Calculated properties

Q: What does DFT-PBEsol give for Cu substituting for Fe (Cu_Fe) in tetragonal Hf₂Fe₂Zn (P4/mbm, No. 127) (substituted fraction x = 1/12)?
A: The density of states within about 0.4 eV of the Fermi level is 0.959 states/eV per atom, the spin polarisation near the Fermi level is -1.70 % and the largest spin moment on one atom is 0.281 μB.